First-principles data

crystal  symmetry  case  functional  theoretical direct band gap [eV]
orthorhombic CdZnTe$_{2}$  No. 26  shear strain of +4.5% between the [100] and [001] directions  mBJ  1.945